an antiparallel bilayer of MgBr2 on SnSe2 in AbC BaC stacking, sites lettered from the bottom, anions in capitals, strained to a common lattice by HSE06-D3(BJ) on r²SCAN+rVV10 geometries (remark: not checked against measurements; sensitive to the layer spacing, which this method didn't relax) → stacking energy with respect to AbC AcB 0.91 meV per unit cell